According to r2SCAN+U+rVV10, NaMn2O3(OH) (space group P-1) has a formation energy per atom of -1.85 eV/atom.
According to DFT-r2SCAN, the iron tantalum sulfide FeTa2S6 (space group P-3) has a formation energy per atom of -0.77 eV/atom.
At the DFT-r2SCAN level, intermetallic PtHgGa (space group P4/nmm) shows a formation energy per atom of -0.37 eV/atom.
At the r2SCAN+rVV10 level, alpha-B2O3 (space group P3_121) shows a formation energy per atom of -2.58 eV/atom. Experimentally, B2O3 (P3121) has a formation enthalpy of -302 kcal/mol (α, hexagonal, 298 K).